When Ca₅Sb₂Te₂ [Cmce, orthorhombic] is calculated with HSE, the calculated minimum direct energy gap is 1.25 eV, the calculated band gap with SOC is 1.06 eV and the calculated direct band gap with SOC is 1.06 eV.
When Y3MgIn [Cmcm] is calculated with r²SCAN, the Js is 0.10 T and the P(EF) is 3 %.